Computed values

With DFT-HSE06, we obtain for a Si vacancy (VSi) in 4H-carborundum (4H polytype, charge -3, spin 1/2, on the quasi-cubic site of Si, about Cs symmetry, nucleus: Si with 4 C at 1.83 to 1.91 Å, 1.83 Å from the atom with the most spin, mean of 2 alike) (remark: the isotropic part lacks core polarization) a smallest-magnitude principal value of the ²⁹Si hyperfine tensor of 31.6 MHz, a median-magnitude eigenvalue of A(²⁹Si) of 31.9 MHz and a ²⁹Si principal hyperfine coupling constant of largest magnitude of 33.9 MHz.